Within RPBE, vacancy-mediated diffusion of substitutional Ag paired with a vacancy on the Al sublattice along the Σ3 (111)[1-10] symmetric tilt boundary of CsCl-type IrAl (remark: not checked against measurements) is found to have a defect segregation energy, E_seg, from the IrAl bulk to the boundary (negative for attraction) of 0.92 eV.